{"compound": "Ti4RhAl3", "space_group": "P1", "method": "r2SCAN meta-GGA", "near-Fermi-level density of states (DOS, window half-width ≈ 0.4 eV) [states/eV per atom]": 0.812}
{"compound": "CsP3Zn4", "space_group": "P4/mmm, no. 123", "system": "germanium substituting for phosphorus (Ge_P) (8-fold site), 1-in-12 replacement", "method": "r2SCAN meta-GGA", "lattice parameter a [angstrom]": 4.045, "unit-cell parameter c [angstrom]": 10.50, "average nearest-neighbor distance at the 8-coordinate dopant site [angstrom]": 2.569, "change in average atomic volume [%]": 0.175}
{"compound": "Br6Li2Re", "space_group": "P-31m, no. 162", "system": "nanosheet, 2L", "method": "rVV10", "remark": "not the ground state", "CBM depth below vacuum [eV]": 5.35}
{"compound": "sodium tetrathiotantalate (Na3TaS4)", "space_group": "I-42m, no. 121", "system": "(100) slab, 9.2 Å thin film", "method": "DFT (PBEsol)", "calculated minimum direct band gap [eV]": 1.667}